With r2SCAN+rVV10, we obtain for In2Al4N3Sb3 in P3m1 a D(E) averaged from about 0.4 eV below to about 0.4 eV above E<sub>F</sub> of 0.260 states/eV per atom. With BLYP, we obtain for C2 Nb1 Si1 in P3m1 (P3m1 ordering, 38% unlike pairs) a D(E) averaged from about 0.4 eV below to about 0.4 eV above E<sub>F</sub> of 0.386 states/eV per atom.